gas-phase reaction Ti(NMe2)(OMe)3 → Ti(OMe)3 + NMe2 / ωB97M(2)//PBE0-D3(BJ) (remark: not checked against measurements) / bond dissociation enthalpy at 298 K 297.3 kJ/mol
the gas-phase reaction ZnHEt → ZnH + Et / r2SCAN-D4//PBE0-D3(BJ) (remark: the same calculation in ωB97M-V missed its lab check) / bond dissociation enthalpy at 298 K 257.8 kJ/mol